Computed values

DFT-r2SCAN gives MnCo3Pt4 in Pmma, no. 51 a mean Bader atomic volume of manganese of 9.6 Å3, a mean Bader atomic volume of cobalt of 10.2 Å3 and a mean Bader atomic volume of platinum of 17.3 Å3. DFT-r2SCAN gives BaSr5Ca6 in Immm, no. 71 an atomic volume of 50.4 Å3/atom.